{"formula": "N2H4* → NH2NH* + H* on Ru(0001) with 1.9 chd per nm²", "case": "1.59 nm² cell, chd: 1,3-cyclohexadiene", "xc": "optB88-vdW//rev-vdW-DF2", "remark": "the same calculation in rev-vdW-DF2 missed its lab check on clean surfaces' barriers; the clean surface's cell may differ in width", "ETS(covered) − ETS(clean), both relative to the gas phase [eV]": 0.28}
{"formula": "hexagonal La2O3", "sg": "P-3m1", "case": "Si on La's site, charge +1, nearly C3v symmetry, local vibrational mode: the highest of 3, 2-fold degenerate", "xc": "r2SCAN", "kinetic energy distribution (KED) fraction for the Si atom in the defect": 0.47, "kinetic energy distribution (KED) fraction for the most strongly contributing of 3 O atoms located 1.65 Å from the defect Si": 0.17, "fractional contribution to the mode's kinetic energy from the 2nd largest contributor of 3 oxygen atoms 1.65 Å from the defect's silicon": 0.17, "kinetic energy distribution (KED) fraction for the 3rd most contributing of 3 O atoms located 1.65 Å from the defect Si": 0.17}
{"formula": "RuSi", "sg": "Pm-3m", "case": "tensile axis ∥ [210], all other σij = 0", "xc": "r2SCAN", "[001] lateral strain at a longitudinal tensile strain of 1% [%]": -0.1, "[001] lateral strain at a longitudinal tensile strain of 2.5% [%]": -0.3, "[001] lateral strain at a longitudinal tensile strain of 5% [%]": -0.5}
{"formula": "wurtzite AlN", "sg": "P63mc", "case": "Li on Al's site next to S on N's site, charge 0, spin 1/2, about Cs symmetry, nucleus: Al with 4 N at 1.87 to 1.90 Å, 1.9 Å from the atom with the most spin, mean of 2 alike", "xc": "HSE06", "remark": "the isotropic part lacks core polarization", "²⁷Al principal hyperfine constant Aii (smallest in magnitude) [MHz]": -24.8, "intermediate-magnitude principal value of the ²⁷Al hyperfine tensor [MHz]": -27.9, "largest-magnitude principal value of the ²⁷Al hyperfine tensor [MHz]": -28.9}